Simulation summary

- amorphous InGaZnO4 (cooled at 270 K/ps), O atom (bonded to 3 Ga and 1 Zn; to 3 Ga without the defect; 3.79 Å from the defect) at an O vacancy (charge 0; the missing O was bonded to 1 In, 2 Ga and 1 Zn; nearest metals In at 1.2 Å, Ga at 1.7 Å, Ga at 2.3 Å, Zn at 2.6 Å and In at 3.6 Å): HSE06 on r²SCAN geometries (remark: such values missed their lab check; a learned potential made the glass) quadrupole coupling C_Q of ¹⁷O -4.30 MHz